First-principles data

mBEEF predicts that Mg3FeO4 (space group Pm-3m) (remark: not the ground state) has an average volume per atom of 9 Å³ per atom.